r2SCAN on r2SCAN+rVV10 geometries gives a C atom (in C11H13Hf; bonded to H, 2 C and Hf; one of 10 alike) of reacted HfCp2Me2 (split into C11H13Hf (on O) and CH3 (on Mo)) on Mo(110) with half a monolayer of O adsorbed at three-fold hollows in a (2×1) pattern (coverage 0.89 × 10¹⁴ cm⁻²) (remark: other products may be lower) a ground-state Bader charge of C of -0.14 e, a q_Bader(C) with the core hole (hole charge included) of -1.27 e, an extra electrons in the adsorbate's Bader volumes with the core hole relative to the ground state (overestimate of charge transfer) of 0.50 and a max–min spread in initial-state C 1s chemical shifts among like atoms of 0.17 eV. r2SCAN on r2SCAN+rVV10 geometries predicts that a C atom (in a molecule with no bond to the surface; bonded to H and 2 C; one of 5 alike) of intact adsorbed SiPh(OMe)3 on a-SiO2 with OH coverage of 4.1 nm⁻² (coverage 0.69 × 10¹⁴ cm⁻²) (remark: one small patch, and a learned potential made the glass; the surface is metastable, as it has a lower form) has a ground-state Bader charge of C of 0.18 e, a q_Bader(C) with the core hole (hole charge included) of -1.21 e, an extra electrons in the adsorbate's Bader volumes with the core hole relative to the ground state (overestimate of charge transfer) of 0.06 and a max–min spread in initial-state C 1s chemical shifts among like atoms of 0.24 eV.